Simulation summary

Within HSE06+BSE, Ba2H3Br (P-3m1) (on the lattice of Ba2H3I) is found to have a real part of the complex refractive index at 589 nm with excitonic effects of 2.256. wurtzite ZnSe (P63mc) was studied in G0W0+BSE, where its real part of the complex refractive index at 589 nm with excitonic effects equals 2.686. When ZnSe (F-43m) is measured, the refractive index is 2.41 (infrared).